Simulation summary

According to HISS, a (010)-oriented surface of titanium tungsten boride (TiWB2) in Pmc2_1 (thickness t = 13.4 Å) has a calculated band gap of 0.00 eV.